Simulation summary

Formula; Space group; System; Method; Remark; Result
protonolysis reaction NbF5 + HN(CH3)2 → Nb(N(CH3)2)F4 + HF in the gas phase; -; -; ωB97X-D3(BJ); -; "activation entropy ΔS‡ at 298 K and 1 bar for the singlet pathway from isolated reactants -151.4 J/(mol K); zero-point energy of the singlet transition state relative to the separated reactants -2.6 kJ/mol"
dissociation of adsorbed MoO2Cl2 into adsorbed MoO2Cl and Cl on NH-precovered Mo(110) (7.1 NH per nm²); -; 1.12 nm² cell; RPBE//rev-vdW-DF2; "the layer has a lower arrangement that the search missed; the layer rearranges into a higher form than its reference, and a lower one may exist; the search may have missed a lower arrangement of the layer"; "Ea,app (from the gas-phase reactant) -1.92 eV; coverage-induced shift of the transition-state energy from its clean-surface value, both relative to the gas phase 0.47 eV"
ZnInGaO4; R3m; P on Zn's site, ordered model, charge +3, no free-carrier scattering, 1e20 defects/cm³, averaged over directions; PBEsol (partly with r2SCAN force constants) + T-matrix and Boltzmann transport; "the same calculation in r2SCAN missed its lab check on dopants that give free carriers; the defect's scattering is probably a little low; the real, disordered material conducts heat much less well"; κL (300 K, defect IFC perturbation only) 16.1 W/mK
reaction step c-C5H5* → CHCHCHCHCH* over Ir(111); -; -; optB88-vdW//rev-vdW-DF2; not checked against measurements; reaction energy with each species adsorbed separately 0.15 eV
gas-phase reaction Ga(OEt) → GaH + MeCHO; -; -; transition-state theory on CCSD(T)//PBE0-D3(BJ); "not checked against measurements; the saddle lies below the separated products"; "lg(k∞/s⁻¹) at T = 200 °C -4.6; lg(k∞/s⁻¹) at T = 300 °C -1.3; lg(k∞/s⁻¹) at T = 400 °C 1.1"
Al(CH3) adsorbed on Al/Rh-terminated RhAl(110); -; -; rev-vdW-DF2; this method missed its lab check; formation energy referenced to solid Al and gas-phase CH4 and H2 -0.95 eV
CoAl (cobalt aluminide); Pm-3m; interstitial F (F_{i}), under 1 bar each of HF and H2, if no compound forms; r2SCAN+rVV10 on rescaled r2SCAN geometries; "not checked against measurements; run without spin, though r2SCAN would give the crystal moments"; "common logarithm of the equilibrium F-to-host atom ratio in solid solution at 100 °C -60.1; common logarithm of the equilibrium F-to-host atom ratio in solid solution at 400 °C -35.1; common logarithm of the equilibrium F-to-host atom ratio in solid solution at 800 °C -23.4"
amorphous In-Ga-Zn-O (In:Ga:Zn = 2:3:1); -; "Ga atom (bonded to 4 O; to 5 O without the defect; 2.52 Å from the defect) at an O vacancy holding two H (charge 0; as two H on metals; the missing O was bonded to 1 In and 2 Ga; nearest metals Ga at 1.8 Å, In at 2.1 Å, Ga at 2.5 Å, Zn at 3.3 Å and Ga at 3.4 Å)"; HSE06 on r2SCAN geometries; "such values missed their lab check; a learned potential made the glass"; C_Q(⁷¹Ga) 13.7 MHz
OSG (SiCOH) with two methyl groups per three Si atoms (modeled as Si27C18O45H54); -; one He atom, at one cell's bottleneck, centred 2.15 Å from the nearest atom of the undisturbed glass, closest contact He to H 2.47 Å; rev-vdW-DF2 on r2SCAN+rVV10 geometries; "not checked against measurements; the glass is a bond-switching model; the gas only turns or shifts at the saddle; a lower path may be missing"; "gas permeation barrier, taken as the maximum insertion energy along the easiest path through the glass with respect to the free gas 0.04 eV; diffusion barrier (highest point on the lowest-barrier path through the glass, relative to the lowest-energy site) 0.10 eV"
α-alumina; R-3c; Mn at the Al position (MnAl), in its lowest form at each charge; HSE06; not checked against measurements; "relaxation volume ΔV_rel of the +1 charge state, Fermi energy at the valence band edge 1.3 Å³; relaxation volume in charge state +1 with the Fermi level at the conduction band minimum 9.5 Å³"
hydroxylated monoclinic HfO2(-111), with 2.3 terminal OH and 2.3 bridging OH per nm²; -; reaction O-H* + Ti(OiPr)4 → O-Ti(OiPr)3* + iPrOH (first ligand exchange), 1.31 nm² cell; r2SCAN+rVV10; -; d(Ti-O) of the new bond, product 1.77 Å
a 5-atom W cluster on θ-TaN(0001), with a full layer of NH in the places of the next N; -; -; PBEsol; "an idealized termination; the same calculation in r2SCAN+rVV10 missed its lab check; reactions weren't searched for, so a lower one may exist"; energy of a surface-bond-breaking form relative to the ground-state intact form -2.95 eV